the study of a defect in DD-RSH-CAM (with r2SCAN's lattice and size correction) run on Zn2SiO4 (space group Pbca), Al on Si's site finished: donor level below the CBM (DD-RSH-CAM) = 4.98 eV, acceptor charge transition level (CTL) of the defect above E_V in DD-RSH-CAM = 2.84 eV, distance of the deepest charge transition level from the closer band edge, calculated with DD-RSH-CAM = 2.84 eV
HSE06+D3 run on VSCl (space group C2/m, no. 12) (remark: the magnetic order is undecided) finished: maximum local magnetic moment = 1.74 Bohr magnetons, μ_0M_s = 0.41 T, magnetic energy difference ΔE = E_other − E_FM (lowest-energy other order) = 1 meV per magnetic atom
r²SCAN run on GaAlSb₂(112) (space group P4̄m2, no. 115) finished: surface formation energy = 0.61 J m-2
r²SCAN run on Zr₃TaN₄(011̄8) (space group R3̄m, no. 166) finished: surface formation energy = 1.46 J m-2